Calculated properties

TlMn2Cl6 (P-31m, no. 162), temperature: 300 by Boltzmann equation in r²SCAN+U+rVV10 (remark: without scattering by spins) → orientation-averaged phonon thermal conductivity at 300 K calculated with vdW-corrected r²SCAN+U 0.544 W m-1 K-1, r2SCAN+U BTE phonon thermal conductivity κph in the direction of poorest heat conduction at 300 K 0.31 W m-1 K-1, ratio of κph along the most conductive direction to that along the least conductive (300 K, Boltzmann equation, r²SCAN+U) 2.16
Ge2Te3 (C2/m), temperature: 300 by Boltzmann equation in r²SCAN+U+rVV10 → orientation-averaged phonon thermal conductivity at 300 K calculated with vdW-corrected r²SCAN+U 0.50 W m-1 K-1, r2SCAN+U BTE phonon thermal conductivity κph in the direction of poorest heat conduction at 300 K 0.33 W m-1 K-1, ratio of κph along the most conductive direction to that along the least conductive (300 K, Boltzmann equation, r²SCAN+U) 2.04, mean phonon Γ/ω at 300 K (r2SCAN+U BTE) 2.80 %, relative contribution of phonon coherences to the lattice thermal conductivity at 300 K (BTE, r2SCAN+U) 12.78 %